Computed values

ordered Ge0.125Si0.875 (space group I-42m, tetragonal), +3% biaxial strain parallel to (001), zero out-of-plane strain / HSE06 hybrid DFT / computed minimum vertical band gap 1.079 eV
TiCuAl5 (space group P4/mmm) / OFR2 / V/N 15.5 Å3/atom
SiH3Cl (space group Pmn21, orthorhombic) / HSE06+D3 / computed minimum vertical band gap 6.609 eV
ZnIn2SnO6 (space group R3, rhombohedral) / r2SCAN0 / computed minimum vertical band gap 4.122 eV